## rutile SnO2 (space group P42/mnm), -1.5% biaxial strain in the (001) plane
GGA-PBEsol results
relative change in the (001) interplanar spacing: 1.135 %

## ordered Mg0.75Zn0.25O (space group I4/mmm), +3.6% biaxial strain in the (001) plane
GGA-PBEsol results
relative change in the (001) interplanar spacing: -2.536 %

## β-cristobalite SiO2 (space group I-42d), +3% biaxial strain in the (001) plane
r²SCAN results
remark: doubtful
relative change in the (001) interplanar spacing: -0.985 %

## CdAs2 (space group I4122), -2.4% biaxial strain in the (001) plane
GGA-PBEsol results
relative change in the (001) interplanar spacing: 2.179 %

## NaZnAs (space group P4/nmm), -0.75% biaxial strain in the (001) plane
GGA-PBEsol results
relative change in the (001) interplanar spacing: 0.474 %

## GaBAs2 (space group P-4m2), +1.2% biaxial strain in the (001) plane
r²SCAN results
relative change in the (001) interplanar spacing: -0.756 %

## zinc-blende ZnS (space group F-43m), +1.6% biaxial strain in the (001) plane
GGA-PBEsol results
remark: doubtful
relative change in the (001) interplanar spacing: -1.992 %

## Sc2InN3 (space group I4/mmm), +1.5% biaxial strain in the (001) plane
GGA-PBEsol results
relative change in the (001) interplanar spacing: -1.054 %

## AlBN2 (space group P-4m2), +4.5% biaxial strain in the (001) plane
GGA-PBEsol results
relative change in the (001) interplanar spacing: -3.259 %

## B2 YZn, -2% biaxial strain in the (001) plane
GGA-PBEsol results
remark: doubtful
relative change in the (001) interplanar spacing: 2.176 %

## epsilon-Ti2N, +1.2% biaxial strain in the (001) plane
GGA-PBEsol results
relative change in the (001) interplanar spacing: -0.553 %

## α-BeSO4, -2% biaxial strain in the (001) plane
GGA-PBEsol results
relative change in the (001) interplanar spacing: 1.121 %